First-principles data

hcp metallic lithium, +3.6% biaxial (11-20) strain at constant perpendicular cell length / GGA-PBEsol (remark: without LO-TO splitting) / top zone-centre optical mode 283 1/cm
Ca2Mg4PBi3 (space group Cm) / LDA (remark: doubtful; without LO-TO splitting) / top zone-centre optical mode 307 1/cm
Sr₂NiCoO₆ (space group P4/mmm) / SevenNet-0 (machine-learned potential) (remark: without LO-TO splitting) / top zone-centre optical mode 456 1/cm
Na₂BiNbO₆ (space group R3), in the Na₂TaNbO₆ lattice / GGA-PBEsol (remark: without LO-TO splitting) / top zone-centre optical mode 826 1/cm